Calculated properties

[rev-vdW-DF2 on r2SCAN+rVV10 geometries] amorphous SiBCN with 8 at.% H (Si28B24N54C8H10 model), reaction B-C + H2 → B-H + H-C of one molecule with one B-C bond, for a single 1.64 Å bond selected for its low transition-state energy, attacked B coordinated by 1 N and 2 C, leaving C by 2 B and 2 Si at 91°, 117° and 121° to that bond (remark: the same calculation in r2SCAN+rVV10 missed its lab check on reaction energies; the glass is a bond-switching model; this glass's gap and easiest reactions may be those of defects): overall reaction energy from the free gas molecule and guest-free glass to the product (negative if downhill) = -0.93 eV
[HISS] O vacancy in the vicinity of the a-InGaZnO4/a-SiO2 interface, 6.3 Å into the amorphous InGaZnO4 from interface 2, total charge 0, reaction: the O vacancy + H2 → 2 H on its cations (remark: one path at one site in one model; an end point may not be fully relaxed; the products have a lower arrangement; not checked against measurements): ΔE_FS vs. neutral site + H2(g) = 0.32 eV
[CCSD(T)//ωB97X-D3(BJ)] the gas-phase dissociative ionization e⁻ + CClBrI → CBrI + Cl⁺ + 2 e⁻ (remark: not checked against measurements): thermochemical reaction threshold ΔE(0 K) = 15.83 eV
[LC-ωPBE-D3(BJ)/SMD//B3LYP-D4] Si-H bond oxidation by H2O2 in aqueous solution (Si cluster model Si(SiH3)(OH)2-H), alternative path (not the lowest found) via multi-step oxidation, 3 extra explicit waters, 1 M etchant (remark: this method missed its lab check): Gibbs energy of activation at 25 °C taken as the largest increase from the reactants or any preceding minimum = 142.8 kJ/mol
[optB88-vdW//rev-vdW-DF2] SiCl2(ads) → SiCl(ads) + Cl(ads) on TiSi2(111) (C54 phase, Si termination, Si precoverage 17.6 nm⁻²), simulation cell of 1.36 nm² in the surface plane (remark: the same calculation in rev-vdW-DF2 missed its lab check on clean surfaces' barriers; the surface itself rearranges; the layer rearranges into a lower form than its reference; an adsorbed state may be short-lived; the layer has a lower arrangement that the search missed; the search may have missed a lower arrangement of the layer): reverse barrier height, E_b,rev, from products at infinite separation on the surface = 0.93 eV
[r2SCAN+rVV10//rev-vdW-DF2] hexagonal TaSi2 (P6422), (10-12)-oriented surface, outer planes as cut: TaSi/Ta/TaSi/Si at depths of 0.0/0.5/0.9/1.3 Å (remark: not checked against measurements): WF = 4.11 eV [expt.: TaSi2 (P6222): work function = 4.71 eV (298 K)]
[r2SCAN] cubic C (Fd-3m), coherent twin boundary with (111) as the twin plane, ε_zz = +3% (z ∥ plane normal), enthalpy at the corresponding fixed σ_zz: expansion normal to the fault plane = 0.025 Å
[rev-vdW-DF2] surface reaction SiHN(C(CH3)(NCH3))(CH3)(ads) → SiN(C(CH3)(NCH3))(CH3)(ads) + H(ads) on NiSi(111) (Ni/Si termination) (remark: the surface itself rearranges): stretched Si-H bond length in the TS geometry (bond breaking) = 1.95 Å, absolute value of the transition-state imaginary frequency, frozen slab = 390 cm⁻¹, Bader charge on the adsorbate in the transition state (net) = -0.63 e
[optB88-vdW//rev-vdW-DF2] Al(acac) adsorbed on Ir(111), acac: acetylacetonate (remark: the same calculation in rev-vdW-DF2 missed its lab check): formation energy referenced to solid Al and gas-phase CH4, H2O and H2 = 1.12 eV
[r2SCAN+rVV10] p(2×1)-O/Mo(110) (0.5 ML, threefold hollow), surface Mo atom (bonded to O and 10 Mo, and to S of the adsorbate; 1.1 Å below the adsorbate-free surface's top heavy atom) beside reacted H2S (split into SH (on Mo) and H (on Mo)), coverage = 0.89/nm2 (remark: other products may be lower): r(Mo-O) = 2.09 Å, shortest Mo–Mo bond = 2.67 Å, d_max(Mo–Mo) = 3.22 Å, Mo(surface)-S(adsorbate) bond distance = 2.48 Å
[HSE06 on r2SCAN geometries] amorphous InGaZnO_x (In/Ga/Zn molar ratio 2/1/2), In atom (with a share of the trapped electrons; neighbours O at 2.04, 2.18 and 2.19 Å; nearest metal Zn at 2.56 Å; 1.87 Å from the defect) at an O vacancy (charge 0; the missing O was bonded to 2 In and 2 Zn; nearest metals Zn at 1.8 Å, In at 1.9 Å, Zn at 2.2 Å, In at 2.5 Å and In at 2.9 Å) (remark: such values missed their lab check, which had only other elements; a learned potential made the glass; it may ionize in a larger cell): QCC C_Q for In-115 = -324 MHz, electric field gradient asymmetry parameter = 0.53
[r2SCAN-D4/SMD//B3LYP-D4 with no outer waters] aqueous binding of C2O4²⁻ to [Ni(H2O)6]²⁺ yielding [Ni(C2O4)(H2O)4] + 2 H2O, ligand, in any protonation state: oxalate (remark: the same calculation in ωB97M-V/SMD missed its lab check; the method's mean absolute error on like measurements is 8.8 log units): log10 K_assoc at T = 25 °C = 15.9
[rev-vdW-DF2] the reaction Ti(CH3CH(CH3)O)4(NH)* → Ti(CH3CH(CH3)OH)(CH3CH(CH3)O)3N* on N/Ti-terminated TiN(100) (remark: this method puts whole depositions too far uphill): surface reaction energy ΔE, each adsorbate in its own cell = 1.15 eV
[scalar-relativistic LDA] single gas-phase pair of neutral Be and Bi atoms, lowest-energy state found, zero impact parameter, as a function of c.m. collision energy (remark: not checked against measurements): classical turning point at 300 eV = 0.625 Å, classical turning point at 1000 eV = 0.4097 Å, classical turning point at 3000 eV = 0.2617 Å
[HSE06 on r2SCAN+rVV10 geometries] freestanding (001)-oriented monoclinic ZrO2 (P21/c) thin film with a thickness of 2 cation layers, H2O adsorbed on both faces, 2 per 27 Å² on each (remark: this method missed its lab check; sensitive to the arrangement of H; the k-mesh can miss a band edge): IE from the bulk valence band edge (two-face mean) = 7.09 eV
[r2SCAN] an extra Cu atom in amorphous La2Hf2O7, charge +1, mean over cells' lowest sites (remark: this method missed its lab check; a learned potential made the glass): first-neighbour distance of the Cu atom = 1.88 Å